Calculated properties

Si dangling bond backed by Si_2O, with added OH, in the interface region of Al2O3 on a Si(001) substrate, depth 0.6 Å in the Si, upper (001) face against Al2O3, interface 1 by HSE06 (remark: one site in one model; the site was built around H, so may be tight; a lower structure may be missing; not checked against measurements) -> energy of the passivation reaction with O2 and H2 molecules as atom reservoirs, Fermi level at the mid-gap of Si, exothermic < 0 -4.51 eV, reaction energy for passivation by H2O with release of 1/2 H2 (E_F at Si mid-gap, negative = exothermic) -1.90 eV
Ge dangling bond (backed by two Si and one Ge) with added OH near the interface of SiO2 on relaxed Si0.5Ge0.5(001), 1.4 Å deep in Si0.5Ge0.5, measured from interface 1 by HISS (remark: one site in one model; the site was built around H, so may be tight; a lower structure may be missing; its depth differs with its charge; not checked against measurements) -> ΔE_pass vs. O2 and H2 molecules, Fermi level at the Si0.5Ge0.5 midgap (exothermic < 0) -3.27 eV, passivation energy ΔE_pass with H2O as precursor and 1/2 H2 as by-product (negative = exothermic), E_F at midgap of Si0.5Ge0.5 -0.51 eV